intermediate in the aqueous cleavage of the Si-Br bond of Si(SiH3)3-Br (a cluster model of silicon after a halogen's etch) by water, 1 further explicit water, in pure water, associative path; at this point: adduct by B3LYP-D4/C-PCM -> silicon–bromine separation along the bond to the leaving group 2.679 angstrom, silicon–oxygen distance in the new bond 1.986 angstrom, angle between the newly formed bond and the leaving-group bond 178 °
bare Rh(111) substrate, ordered monolayer of the alkyne C14H26 (R-C≡CH → RCC* + ½ H2, R = dodecyl), coverage 4.02 molecules nm⁻², 1 per surface cell by rev-vdW-DF2 (remark: not checked against measurements) -> monolayer formation energy per molecule from the uncoated substrate and the vapor (negative values favorable) -3.01 eV, ΔE<sub>rxn</sub> per unit area (vs uncoated surface + gas, negative if exothermic) -12.1 eV/nm², substrate work function before coating 5.47 eV
amorphous Ga<sub>2</sub>O<sub>3</sub>, O atom (bonded to 3 Ga; 3.58 Å from the defect) at interstitial H (charge -1; as a hydroxyl; nearest metals Ga at 2.5 Å, Ga at 2.6 Å, Ga at 2.9 Å, Ga at 3.2 Å and Ga at 3.2 Å) by LAK on r2SCAN geometries (remark: such values missed their lab check; a learned potential made the glass; it may ionize in a larger cell; metals trap two of the electrons) -> oxygen-17 quadrupolar coupling C_Q 3.72 MHz
the reaction CH3OH* → CH3O* + H* on Mo(110) precovered with 7.1 CO per nm², 1.12 nm² cell by harmonic transition-state theory on r2SCAN+rVV10//rev-vdW-DF2 (remark: the same calculation in rev-vdW-DF2 missed its lab check on clean surfaces' barriers; the barrier may be too high, as the path starts above the reactants' lowest state; any barrier to entering the layer is left out) -> log10(reaction probability per collision from the gas) at 300 °C, site blocking by the layer ignored 0.0
RhCl(CO)<sub>2</sub>* → RhCl(CO)* + CO* step on a mixed Al/Rh-terminated RhAl(110) slab carrying 3.0 co-adsorbed CH<sub>3</sub>CH(CH<sub>2</sub>)CH<sub>3</sub> per nm², A = 1.01 nm² by harmonic transition-state theory on rev-vdW-DF2 (remark: this method missed its lab check on clean surfaces' barriers; may be too fast, as any rise to the separated fragments isn't counted) -> log10 k<sub>fwd</sub> (s⁻¹) at 200 °C 9.6, log10 k<sub>fwd</sub> (s⁻¹) at 300 °C 10.3, log10 k<sub>fwd</sub> (s⁻¹) at 400 °C 10.8, log10(reaction probability per collision from the gas) at 300 °C, site blocking by the layer ignored 0.0
monoclinic ZrO<sub>2</sub>, Ge-Nb pair (Ge<sub>Zr</sub>–Nb<sub>Zr</sub>), 0 charge state, S = 1/2, symmetry close to C1 by DD-PBE0 on HSE06 geometries (remark: this charge is never the stable one) -> net unpaired spin on all germanium atoms combined 0.47 electrons, net unpaired spin on all niobium atoms combined 0.01 electrons, net unpaired spin on all oxygen atoms combined 0.46 electrons, net unpaired spin on all zirconium atoms combined 0.05 electrons
zinc-blende GaAs in F-43m, cubic, S-vacancy pair (S<sub>As</sub>–V<sub>Ga</sub>), charge -2, atom: Ga with 1 S at 2.37 Å and 3 As at 2.45 to 2.46 Å, 2.4 Å from the defect by r2SCAN -> Ga Bader charge q (ground state) 0.78 e, change in Ga Bader charge relative to the perfect crystal 0.11 e
cubic Sc<sub>2</sub>O<sub>3</sub> in Ia-3, cubic, Ni at an interstitial site by r2SCAN with HSE06 band edges (remark: a lower state may be missing; such peaks were too low in GaN) -> luminescence peak if a centre of charge +1 captures a hole radiatively 1.96 eV
CuCl(110), ligand transfer Cl* + Al(CH3)3 → CH3* + AlCl(CH3)2, which hands CH3 to a top Cu atom (originally bonded to 3 Cl), 1.60 nm² cell by r2SCAN+rVV10 (remark: the whole slab distorted, so it may not be the real surface) -> zero-point correction to the adsorption energy before reaction 0.06 eV
amorphous InGaZnO4 with 6.9 OH per nm², F atom (in F4Mo; bonded to Mo) of the adsorbed product of the step O-H* + O-MoF5* → (O)2MoF4* + HF (earlier: MoF6 binds at O-H and loses F as HF), coverage 0.86 per nm² by r2SCAN ΔSCF on r2SCAN+rVV10 geometries (remark: not checked against measurements; one small patch, and a learned potential made the glass; the surface is metastable, as it has a lower form; the product may have lower forms) -> F 1s binding energy shift relative to F bonded to Mo in gas-phase MoF<sub>6</sub> -2.67 eV, initial-state contribution to the F 1s core-level shift relative to F bonded to Mo in gas-phase MoF<sub>6</sub> -1.42 eV, core-hole screening part of the F 1s CLS relative to F bonded to Mo in an isolated MoF<sub>6</sub> molecule -1.25 eV
Zn_4 on fully CH<sub>3</sub>-terminated Si(111) (one CH<sub>3</sub> on each top Si atom), most stable isomer lying flat on the surface by r2SCAN+rVV10 -> minimum Zn-Zn interatomic distance in the cluster 2.65 angstrom, shortest adsorbate–H(surface) distance 2.85 angstrom, Bader net charge on the supported cluster (positive = electron-deficient) 0.06 e, Hirshfeld-partitioned net spin moment on the supported cluster 0.0 μB, cluster–support adhesion energy, E<sub>adh</sub> (gas-phase cluster fixed in the adsorbed geometry as reference, positive for binding) 0.55 eV
interface between Si<sub>4</sub>O<sub>5</sub>N<sub>2</sub> and Si(001), Si dangling bond (backed by three Si, a model of the Pb1 centre) with As in place of the Si near the interface, 1.1 Å on the silicon side of interface no. 2 by HSE06 (remark: one site in one model) -> net spin magnetic moment in charge state 0 0.00 μB, nearest-neighbour distance of the As atom (As–Si), q = 0 2.344 angstrom, IAO-based partial atomic charge on As at total charge 0 -0.19 e
Al-terminated γ-TiAl(110) with subsurface interstitial O, indices of the four-atom cell, the most weakly bound atom of an adsorbed layer of 10.2 O atoms/nm² (7 per cell), with the others left on the surface, most stable site up to 2.15 Å deep by r2SCAN+rVV10 on rescaled rev-vdW-DF2 geometries (remark: the same calculation in rev-vdW-DF2 missed its lab check on pure metals; the slab may have a lower magnetic state; metastable, as a structure with another adatom moved lies lower) -> energy difference ΔE with respect to O at the surface adsorption site 0.32 eV
InAl7N8 in Cm, Li on In's site, an ordered alloy, with chemical potentials relative to the elements of -0.84 eV for Li and 0 eV for In by r2SCAN with HSE06 band edges + a polaron self-interaction correction (remark: not checked against measurements) -> charge-state -1 formation energy (E<sub>F</sub> at the VB maximum) 4.40 eV
cubic indium phosphide (InP) in F-43m, cubic, Si_P at the perfect screw dislocation, Burgers vector 1/2⟨110⟩, line along ⟨110⟩, core structure: glide set, reconstructed with a double period, one defect per 16.7 Å of line by r2SCAN (remark: this method missed its lab check in Si; the core shifts or is rebuilt, so it depends on the defects' spacing) -> defect–dislocation binding energy at midgap E<sub>F</sub>, q = +1 at the core and q = -1 in the bulk, positive for attraction 0.70 eV, dislocation binding energy of the defect with charge 0, positive if attractive 0.85 eV, dislocation binding energy of the defect with charge -1, positive if attractive 0.65 eV
CoSi(100) slab with one Pd atom substituted at the Co site 3.0 Å below its Co/Si-terminated surface by BEEF-vdW on rescaled rev-vdW-DF2 geometries (remark: the same calculation in rev-vdW-DF2 missed its lab check on pure metals) -> E<sub>seg</sub> (vs. equivalent site 4.3 Å deep, negative when this site is preferred) -0.12 eV
reaction CH<sub>4</sub>* → CH<sub>3</sub>* + H* on Si-terminated CoSi<sub>2</sub>(111) precovered with 5.4 CH<sub>3</sub> per nm², A = 1.12 nm² by rev-vdW-DF2 (remark: this method missed its lab check on clean surfaces' barriers; the surface itself rearranges; the layer rearranges into a lower form than its reference) -> reverse activation energy relative to the separately adsorbed products 1.89 eV
one Pt adatom on 6% biaxially tensile-strained free-standing monolayer 1H-MoS<sub>2</sub> with two S vacancies, one on each face, as near as they can be by RPBE on r2SCAN+rVV10 geometries (remark: the same calculation in r2SCAN+rVV10 missed its lab check) -> energy of the most strongly bound site measured from the adatom state on the pristine sheet -2.73 eV, energy relative to an adatom on the pristine sheet at the transition state for passing through -2.79 eV
TS3 of the acid hydrolysis of the Si-N bond in SiF<sub>3</sub>-N(CH<sub>3</sub>)SiH<sub>3</sub> (a SiCN cluster model) with H<sub>3</sub>O⁺ in water, 3 further explicit waters, etchant at 1 mol/L, associative path; at this point: H transfer by B3LYP-D4/C-PCM -> silicon–nitrogen separation along the bond to the leaving group 1.949 angstrom, unsigned wavenumber of the imaginary mode 498 cm-1
first transition state in the aqueous cleavage of the Si-O bond of Si(C6H5)(OH)2-OSiH3 (a cluster model of a low-k film or a silane's monolayer) by water, 3 further explicit waters, in pure water, associative path; at this point: Si-O forms by ωB97M-V/SMD//B3LYP-D4 -> Wiberg index of the scissile Si–O bond to the leaving group 0.64, IAO net charge q(Si) of the central atom 1.79 e, IAO partial charge of the leaving oxygen atom -1.03 e, Si-O Wiberg bond order (forming bond) 0.23
the aqueous cleavage of the Si-Si bond of SiH(SiH3)2-SiH3 (a cluster model of silicon) by HF2⁻, 2 further explicit waters, etchant at 1 mol/L, associative path by ωB97M-V/SMD//B3LYP-D4 (remark: this method missed its lab check) -> Gibbs free energy barrier at 25 °C (largest rise from the reactants or any preceding minimum) 103.1 kJ/mol, log10 k (Eyring, per bond, k in s⁻¹, 25 °C, 1 M etchant) -5.3, log_10 of the per-bond second-order Eyring rate constant (M⁻¹ s⁻¹) at 25 °C in the dilute limit -5.3
a-GeS<sub>2</sub>, reaction Ge-S + HBr → Ge-Br + H-S of one molecule with one Ge-S bond, attack at the Ge of one GeS4 unit, 2.22 Å bond taken as typical, leaving S shared by 2 Ge with a bridging angle of 106° by PBE0-D3(BJ) on r2SCAN+rVV10 geometries (remark: the same calculation in r2SCAN+rVV10 missed its lab check on reaction energies; a learned potential made the glass) -> reaction energy relative to the gas-phase molecule and the pristine glass (negative = exothermic) 0.02 eV
a-InZnO (In:Zn = 1:2), Zn atom (bonded to 5 O; 3.84 Å from the defect) at an O vacancy (charge 0; the missing O was bonded to 2 In and 2 Zn; nearest metals Zn at 1.7 Å, In at 2.1 Å, In at 2.1 Å, Zn at 2.7 Å and Zn at 3.3 Å) by r2SCAN (remark: such values missed their lab check; a learned potential made the glass; it may ionize in a larger cell) -> ⁶⁷Zn quadrupolar coupling constant C_Q 25.4 MHz, electric field gradient asymmetry parameter 0.46
bare rutile SnO2(110), ordered monolayer of the carboxylic acid C13H23F3O2 (R-COOH → RCOO* + H*, R = 12,12,12-trifluorododecyl, H* on a surface anion) by BEEF-vdW on rev-vdW-DF2 geometries (remark: this kind of calculation missed its lab check; sensitive to the slab's thickness; at one density or more, not every molecule is bonded to the surface; at one density or more, protons moved, so the layer isn't quite the equation's product) -> molecular areal density of lowest energy per molecule (candidates 2.33, 3.11 and 4.66) 2.33 molecules/nm²